{"formula": "Fe3Al2Si4", "sg": "Cmcm", "xc": "r²SCAN", "free-carrier plasma frequency [eV]": 3.2, "root-mean-square Fermi velocity [×10⁶ m/s]": 0.54, "DOS at E_F summed over both spin channels [per eV per atom]": 0.16, "electron-phonon coupling strength": 0.18, "transport EPC parameter": 0.19, "median phonon energy weighted by α_tr²F(ω)/ω [meV]": 25}
{"formula": "Mo2RhPt intermetallic", "sg": "Pmm2", "xc": "PBEsol + SOC", "free-carrier plasma frequency [eV]": 5.7, "root-mean-square Fermi velocity [×10⁶ m/s]": 0.58, "DOS at E_F summed over both spin channels [per eV per atom]": 0.54, "electron-phonon coupling strength": 0.32, "transport EPC parameter": 0.34, "median phonon energy weighted by α_tr²F(ω)/ω [meV]": 23}
{"formula": "C14 Laves phase ZrRe2", "xc": "r²SCAN", "ω_p (E ∥ a) [eV]": 4.1, "plasma frequency ω_p along c [eV]": 4.4}
{"formula": "Y2Au intermetallic", "sg": "Pnma", "xc": "r²SCAN", "ω_p (E ∥ a) [eV]": 2.5, "Drude plasma frequency along b [eV]": 2.5, "plasma frequency ω_p along c [eV]": 2.1}